When BaCa₄Cd (P4/mmm) is calculated with DFT (PBEsol), the bulk modulus is 19 GPa.
When chalcopyrite silver aluminum diselenide is calculated with DFT (PBEsol), the bulk modulus is 62 GPa.